First-principles data

Compound	Symmetry	Case	Method	Result
InMg2NaSe4	I-42m	-	HSE	unit-cell parameter a 6.241 angstrom; c-axis lattice parameter 11.67 angstrom
As3Ga3InSb	Pm	substitutional C impurity at the As site (next to 3 Ga and 1 In), 1 in every 12 substituted	r²SCAN	unit-cell parameter a 6.837 angstrom; lattice parameter b 4.079 angstrom; c-axis lattice parameter 7.062 angstrom; doped-site bond distance d_avg, averaged over the 4 nearest neighbours 2.100 angstrom; change in cell volume per atom -4.249 %
D022 Al3Ti	-	substitutional Li impurity at the Al site (site 1 of 2), 1 in every 27 substituted	r²SCAN	unit-cell parameter a 3.835 angstrom; c-axis lattice parameter 8.530 angstrom; doped-site bond distance d_avg, averaged over the 12 nearest neighbours 2.818 angstrom; change in cell volume per atom 0.220 %
Y2Sc3In2N7	I4mm	-	r²SCAN	unit-cell parameter a 3.319 angstrom; c-axis lattice parameter 32.55 angstrom
PdPtGe	P4/nmm	-	GGA-PBEsol	unit-cell parameter a 3.828 angstrom; c-axis lattice parameter 6.375 angstrom; density ρ 13.30 g/cm³; average nearest-neighbor distance 2.437 angstrom; average bond length from Ge to its 9 closest atoms 2.632 angstrom
As4La5S	I4/mmm	-	r²SCAN	unit-cell parameter a 4.344 angstrom; c-axis lattice parameter 30.69 angstrom; density ρ 5.885 g/cm³; average nearest-neighbor distance 3.039 angstrom; min. internuclear distance 3.001 angstrom
SrHN	Cmcm	-	HSE	unit-cell parameter a 5.184 angstrom; lattice parameter b 6.384 angstrom; c-axis lattice parameter 5.453 angstrom; density ρ 3.778 g/cm³; average nearest-neighbor distance 1.499 angstrom; min. internuclear distance 1.033 angstrom
Ca3Zn8In3	C2/m	-	r²SCAN	unit-cell parameter a 13.94 angstrom; lattice parameter b 9.796 angstrom; c-axis lattice parameter 4.376 angstrom
Mg4RbSb3	P4/mmm	-	r²SCAN	unit-cell parameter a 4.714 angstrom; c-axis lattice parameter 11.28 angstrom
S8TaZr3	R-3m	substitutional Bi impurity at the Ta site, 1 in every 4 substituted	r²SCAN+D3(BJ)	unit-cell parameter a 7.286 angstrom; c-axis lattice parameter 17.86 angstrom; doped-site bond distance d_avg, averaged over the 6 nearest neighbours 2.753 angstrom; change in cell volume per atom 2.871 %
IrKS2	R3m	substitutional Sb impurity at the S site (site 1 of 2), 1 in every 14 substituted	r²SCAN	unit-cell parameter a 3.728 angstrom; c-axis lattice parameter 20.70 angstrom; doped-site bond distance d_avg, averaged over the 3 nearest neighbours 2.564 angstrom; change in cell volume per atom 2.982 %
Chevrel-phase Mo6S8Sr	-	substitutional Se impurity at the S site (3-fold site), 1 in every 16 substituted	r²SCAN	unit-cell parameter a 9.290 angstrom; c-axis lattice parameter 11.70 angstrom; doped-site bond distance d_avg, averaged over the 3 nearest neighbours 2.503 angstrom; change in cell volume per atom 0.745 %
Ag7In	Fm-3m	-	r²SCAN	unit-cell parameter a 8.289 angstrom
AgBa6N	R-3	-	GGA-PBEsol	unit-cell parameter a 7.466 angstrom; c-axis lattice parameter 21.55 angstrom
LaMg9Sc2	C2/m	-	r²SCAN	unit-cell parameter a 10.30 angstrom; lattice parameter b 5.950 angstrom; c-axis lattice parameter 10.28 angstrom
PdScSi	P-6m2	-	r²SCAN	unit-cell parameter a 4.244 angstrom; c-axis lattice parameter 6.373 angstrom; density ρ 5.996 g/cm³; average nearest-neighbor distance 2.594 angstrom; min. internuclear distance 2.468 angstrom
S3Sc2	Fddd	substitutional Br impurity at the S site (site 2 of 2), 1 in every 24 substituted	r²SCAN	unit-cell parameter a 7.444 angstrom; lattice parameter b 10.39 angstrom; c-axis lattice parameter 22.14 angstrom; doped-site bond distance d_avg, averaged over the 4 nearest neighbours 2.806 angstrom; change in cell volume per atom 0.217 %
AgGeSi2Sr2	Fmmm	substitutional C impurity at the Si site, 1 in every 8 substituted	r²SCAN	unit-cell parameter a 8.421 angstrom; lattice parameter b 9.302 angstrom; c-axis lattice parameter 14.50 angstrom; doped-site bond distance d_avg, averaged over the 3 nearest neighbours 2.098 angstrom; change in cell volume per atom -2.838 %
PtRu5	P-62m	substitutional Ir impurity at the Ru site (next to 3 Pt and 9 Ru), 1 in every 30 substituted	r²SCAN	unit-cell parameter a 4.707 angstrom; c-axis lattice parameter 4.310 angstrom; doped-site bond distance d_avg, averaged over the 12 nearest neighbours 2.697 angstrom; change in cell volume per atom 0.162 %
Hf3Te2	I4/mmm	K substituting for Hf (13-fold site), 1 in 15	r²SCAN+rVV10	unit-cell parameter a 3.760 angstrom; c-axis lattice parameter 18.24 angstrom; doped-site bond distance d_avg, averaged over the 13 nearest neighbours 3.476 angstrom; change in cell volume per atom 4.228 %
Co3Ni7	C2/m	-	GGA-PBEsol	unit-cell parameter a 12.50 angstrom; lattice parameter b 3.450 angstrom; c-axis lattice parameter 4.913 angstrom
In5Rh	Pmma	substitutional Sn impurity at the In site (site 1 of 4), 1 in every 20 substituted	r²SCAN	unit-cell parameter a 8.849 angstrom; lattice parameter b 4.189 angstrom; c-axis lattice parameter 7.359 angstrom; doped-site bond distance d_avg, averaged over the 2 nearest neighbours 2.617 angstrom; change in cell volume per atom 0.241 %
PbSnSe2	P-1	Bi substituting for Se (next to 2 Pb and 4 Sn), 1 in 12	GGA-PBEsol	unit-cell parameter a 4.275 angstrom; lattice parameter b 7.358 angstrom; c-axis lattice parameter 11.35 angstrom; doped-site bond distance d_avg, averaged over the 6 nearest neighbours 3.072 angstrom; change in cell volume per atom 1.495 %
hexagonal GaN	-	substitutional Re impurity at the Ga site, 1 in every 18 substituted	r²SCAN	unit-cell parameter a 3.201 angstrom; c-axis lattice parameter 5.190 angstrom; doped-site bond distance d_avg, averaged over the 4 nearest neighbours 2.025 angstrom; change in cell volume per atom 1.238 %